DFT results

Crystal  System  Functional  Remark  Result
Sn_Ga with added H near the a-Al<sub>2</sub>O<sub>3</sub>/a-InGa<sub>3</sub>Zn<sub>2</sub>O<sub>8</sub> interface  a-InGa<sub>3</sub>Zn<sub>2</sub>O<sub>8</sub> side of interface 1, d = 2.2 Å  HISS  one site in one model; not checked against measurements  energy of reaction for passivation, atoms referenced to H<sub>2</sub> molecules, Fermi energy at midgap of a-InGa<sub>3</sub>Zn<sub>2</sub>O<sub>8</sub> (negative = exothermic) -1.78 eV
gaseous Zn2(C6H10NS2)4 (C6H10NS2 has SMILES S=C([S-])N1CCCCC1)  from the crystal with space group P-1, 1 formula unit per primitive cell  rev-vdW-DF2  -  total dipole moment 0.00 D; mean distance between bonded zinc and sulfur atoms 2.374 angstrom